Simulation summary

orthorhombic GeS (Pnma) was studied in r2SCAN+D4, where its density equals 4.09 g/cm³ and its energy above competing phases equals 16 meV/atom. In experiments on GeS (Pnma), the density is 4.24 g/cm³ (orthorhombic).
CsCl-type LaAg (Pm-3m) was studied in PBE, where its density equals 7.29 g/cm³, its energy above competing phases equals 9 meV/atom, its cohesive energy equals 3.65 eV/atom and its states at Fermi level equals 1.03 per eV per atom.
Th2Ir2In (P4/mbm) was studied in r²SCAN, where its volume equals 23.1 Å³ per atom.
MoSe2, doped with 10^20.7 cm⁻³ Nb, grown at 900 °C with anion share 0.65 was studied in VASP (PBEsol with hybrid band edges) (remark: an upper limit), where its log10 of the compensating charge per cm³ equals 12.
AlAs on Ga3InAs3Sb at −1.5% strain, anion first, with Al–P pairs was studied in VASP (LAK) (remark: positive if it keeps its carrier in the second material), where its valence band offset equals 0.814 eV and its conduction band offset equals 0.549 eV.
Within r2SCAN+rVV10, the (100) surface of rock-salt lanthanum monotelluride is found to have a work function of 2.87 eV.
The (112) surface of ThCu₂AsN (No. 63) was studied in r²SCAN (remark: on (112), nearest to Cu), where its barrier to splitting gaseous H2 in r2SCAN equals 0.37 eV, its barrier to splitting adsorbed H2 in r2SCAN equals 0.53 eV, its transition-state energy for splitting H2 in r2SCAN equals 0.37 eV and its energy of H2's fragments side by side in r2SCAN equals 0.06 eV.
Within r2SCAN+rVV10, the gallium zirconium selenide GaZrSe (No. 139) is found to have a net moment of 0.00 μB per atom.
Within r2SCAN+rVV10, the (001) surface of indium oxychloride (No. 59) (against: CdTe) is found to have an ionisation energy by the slab's functional of 8.08 eV and an electron affinity by the slab's functional of 5.05 eV.
Within VASP (PBEsol), CuGaS2, doped with 10^20.7 cm⁻³ Zn, grown at 950 °C with anion share 1 and copper share 1 and 10^−2 bar of hydrogen, annealed at 400 °C (remark: hydrogen from H2 or its compound with the anion, whichever gives it the lower chemical potential) is found to have an acceptor level of 0.0851 eV, a log10 of the solubility per cm³ of 21.36 and a supersaturation of -0.171 eV.
the barium bismuth indium oxide Ba₂BiInO₆ (No. 225) was studied in r²SCAN, where its calculated band gap equals 0.00 eV.
AgOF (No. 14) was studied in r2SCAN+D4, where its energy of formation equals -0.58 eV per atom.
Within HSE06+D3, Pb₂OS (No. 129) is found to have a volume of 23.2 Å³ per atom.
Within r²SCAN, the calcium magnesium vanadium oxide Ca₃MgV₂O₉ (No. 165) is found to have a calculated band gap of 2.01 eV.
the calcium platinum germanide Ca₂PtGe (No. 38) was studied in r²SCAN, where its volume equals 24.8 Å³ per atom.
GaAs doped to 10^19.15 cm⁻³ with beryllium and grown at 1000 °C with the anion chemical potential a fraction 0.7 of the way from the anion-poor to the anion-rich limit was studied in VASP (PBEsol with hybrid band edges), where its log10 of the holes per cm³ equals 19.15, its log10 of the compensating charge per cm³ equals 17.15, its log10 of the solubility per cm³ equals 20.65 and its supersaturation equals -0.696 eV.
Within HSE06, Ag₂IBr (No. 166) is found to have a calculated least direct gap of 1.87 eV.
Within r²SCAN, Sc3AlN (Pm-3m) is found to have a net moment of 0.00 μB per atom.
Within HSE (33% exact exchange) with charged-cell correction, aluminum-doped GeO₂ with a dopant concentration of 10^15 cm⁻³, annealed at 1300 °C after growth at 1300 °C, an anion share of 1 and a hydrogen partial pressure of 10^0 bar (remark: hydrogen from H2 or its compound with the anion, whichever gives it the lower chemical potential) is found to have an acceptor level of 0.692 eV.
CaCuBi (P63/mmc) was studied in r2SCAN+rVV10, where its density equals 7.10 g/cm³, its energy above competing phases equals 53 meV/atom, its cohesive energy equals 3.54 eV/atom and its states at Fermi level equals 0.03 per eV per atom.
Lu3O3SCl (R-3m) (gap: HSE06, wavelength: 589, thickness: 500) was studied in r2SCAN+rVV10 with independent particles and HSE06's gap, at long wavelengths, where its long-wave refractive index by independent particles equals 2.09 and its long-wave birefringence by independent particles equals 0.014.
A neutral Br monovacancy in hafnium tin bromide HfSnBr₆ (No. 148) was studied in r2SCAN+rVV10, where its change of the net moment by a vacancy equals 0.00 μB.
the hafnium zirconium oxide HfZrO₂ (No. 8) was studied in r²SCAN, where its bulk modulus equals 216 GPa.
germanium-doped GaAs (dopant concentration 5×10¹⁶/cm³, strain +0.3%) was studied in VASP (PBEsol) (remark: the next with an even envelope), where its splitting to the next level equals 9.98 meV.
Within r²SCAN, the cesium copper selenide Cs₂Cu₇Se₆ (No. 155) is found to have a volume of 21.9 Å³ per atom.
ZrNb4Sn2Si (I4/mcm) was studied in PBEsol, where its energy of formation equals -0.44 eV per atom.
Rb2PtI4Cl2 (I4/mmm) was studied in HSE06, where its calculated least direct gap equals 1.76 eV, its density equals 4.49 g/cm³ and its energy above competing phases equals 18 meV/atom.
Within HSE06, PbZn2TiO6 (R3) is found to have a calculated least direct gap of 2.77 eV.
Within the study of doping limits (r2SCAN, against HSE06's band edges), ramsdellite titania (No. 62) is found to have a p-type doping limit above the valence-band top of 2.08 eV and a n-type doping limit below the conduction-band bottom of 0.31 eV.
Ge_(1−x)Si_x (x = 25%) doped with 10^19 cm⁻³ Ga and grown at 900 °C was studied in our DFT code (r2SCAN), where its log10 of the holes per cm³ equals 19.00 and its supersaturation equals -0.828 eV.
Within r²SCAN, the (112) surface of La-Ga compound LaGa₂ (No. 141) is found to have a surface energy of 0.95 J/m².
Within our DFT code (LDA), TiC/HfO₂ (2.1 nm)/SiO₂ (0.5 nm) with 2 Ta in the cap plane and 3 C in the oxygen plane is found to have a threshold voltage of 0.105 V, a log10 of the gate leakage of -3.18 A/cm², a channel charge of 10.6 10¹²/cm², an effective work function of 4.30 eV and a work of separation of 7.98 J/m².